DFT results

Crystal & Space group & System & Theory & Result \\
\hline
TaCr$_2$AlC$_2$ & P6$_3$/mmc & - & PBEsol+DMFT & largest paramagnetic-state d-shell local moment at long times 0.979 μB; max. d-shell μ$_{inst}$ 2.166 μB; quasiparticle mass enhancement 2.033 \\
RhCo$_3$Ni$_2$Ga$_6$ & I4/mmm & biaxially strained by +3% in the (110) plane, cell otherwise fixed & PBEsol+DMFT & largest paramagnetic-state d-shell local moment at long times 0.428 μB; max. d-shell μ$_{inst}$ 1.444 μB; quasiparticle mass enhancement 1.594 \\
Fe2Ni5Pd5 & Pmmm & Pmmm order with 33% unlike pairs & PBEsol+DMFT & largest paramagnetic-state d-shell local moment at long times 2.975 μB; max. d-shell μ$_{inst}$ 3.082 μB \\
Mg$_2$HfZrRh$_2$Ga$_2$ & P$\bar{4}$m2 & - & PBEsol+DMFT & largest paramagnetic-state d-shell local moment at long times 0.074 μB; max. d-shell μ$_{inst}$ 1.177 μB; quasiparticle mass enhancement 1.054 \\
CaCoZn3 & Pm-3m & at 15 GPa & PBEsol+DMFT & largest paramagnetic-state d-shell local moment at long times 0.077 μB; max. d-shell μ$_{inst}$ 1.198 μB; quasiparticle mass enhancement 1.114 \\
BaLaFeSnO6 & Pc & on the lattice of SrLaFeSnO6 & PBEsol+DMFT & largest paramagnetic-state d-shell local moment at long times 4.680 μB; max. d-shell μ$_{inst}$ 4.710 μB \\
VRh & Pmma & - & PBEsol+DMFT & largest paramagnetic-state d-shell local moment at long times 0.522 μB; max. d-shell μ$_{inst}$ 1.963 μB; quasiparticle mass enhancement 1.450 \\
LaVMnP$_2$ & I$\bar{4}$m2 & - & PBEsol+DMFT & largest paramagnetic-state d-shell local moment at long times 1.539 μB; max. d-shell μ$_{inst}$ 2.422 μB; quasiparticle mass enhancement 2.382 \\